Simulation summary

We ran hybrid DFT (HSE06) on P3Cl14Br (space group I4/m) (-3% uniaxial strain along [110], other dimensions held) and found that its average nearest-neighbor distance is 2.106 Å, its shortest center-to-vertex distance in the P coordination polyhedron is 1.942 Å and its d_max from P to its first coordination shell is 2.142 Å.
When SnY4S7 (space group P-3m1) (on the lattice of SnBi4S7) is calculated with r2SCAN+rVV10, the average nearest-neighbor distance is 2.722 Å and the mean Y-site bond distance (CN = 6) is 2.779 Å.
We ran hybrid DFT (HSE06) on KAlSiO4 (space group I-4) (-1.5% biaxial strain in the (001) plane, other dimensions held) and found that its average nearest-neighbor distance is 1.792 Å, its shortest center-to-vertex distance in the K coordination polyhedron is 2.734 Å and its d_max from K to its first coordination shell is 2.734 Å.
We ran DFT (r2SCAN) on InAlO₃ (space group R3c, no. 161) (-3% (101̄0) biaxial strain, out-of-plane dimension fixed) and found that its average nearest-neighbor distance is 1.892 Å, its shortest center-to-vertex distance in the In coordination polyhedron is 2.060 Å and its d_max from In to its first coordination shell is 2.300 Å.
When Li₂SiF₆ (space group P321, no. 150) (using the Li₂GeF₆ cell parameters) is calculated with DFT (r2SCAN), the average nearest-neighbor distance is 1.765 Å and the mean Si-site bond distance (CN = 6) is 1.700 Å.
We ran hybrid DFT (HSE06) on TiGeO4 (space group I-4) (+1.5% biaxial strain in the (001) plane, other dimensions held) and found that its average nearest-neighbor distance is 1.743 Å, its shortest center-to-vertex distance in the O coordination polyhedron is 1.734 Å and its d_max from O to its first coordination shell is 1.791 Å.
We ran hybrid DFT (HSE06) on wurtzite-stannite Cu₂HgGeS₄ (space group Pmn2₁, no. 31) (+2.25% (010) biaxial strain, out-of-plane dimension fixed) and found that its average nearest-neighbor distance is 2.321 Å, its shortest center-to-vertex distance in the Ge coordination polyhedron is 2.250 Å and its d_max from Ge to its first coordination shell is 2.262 Å.
We ran DFT (r2SCAN) on Y₃P₂Bi (space group P3̄m1, no. 164) (using the Y₃As₂Bi cell parameters) and found that its average nearest-neighbor distance is 2.943 Å and its mean P-site bond distance (CN = 6) is 2.912 Å.
We ran DFT (r2SCAN) on V₂TaC₂ (space group C2/c, no. 15) (using the Zr₂TaC₂ cell parameters) and found that its average nearest-neighbor distance is 2.125 Å and its mean V-site bond distance (CN = 4) is 2.239 Å.
When TiMoFe₂As₄ (space group Pm, no. 6) (using the CrMoFe₂As₄ cell parameters) is calculated with DFT (r2SCAN), the average nearest-neighbor distance is 2.449 Å and the mean Ti-site bond distance (CN = 6) is 2.547 Å.
We ran DFT (r2SCAN) on CdHgZn₂Te₄ (space group Cm, no. 8) (+1% (001) biaxial strain, out-of-plane dimension fixed) and found that its average nearest-neighbor distance is 2.713 Å, its shortest center-to-vertex distance in the Cd coordination polyhedron is 2.814 Å and its d_max from Cd to its first coordination shell is 2.848 Å.
We ran DFT (PBEsol) on Zr₂OsCo (space group R3̄m, no. 166) (+3% (110) biaxial strain, out-of-plane dimension fixed) (remark: not the ground state) and found that its average nearest-neighbor distance is 2.798 Å, its shortest center-to-vertex distance in the Os coordination polyhedron is 2.807 Å and its d_max from Os to its first coordination shell is 2.858 Å.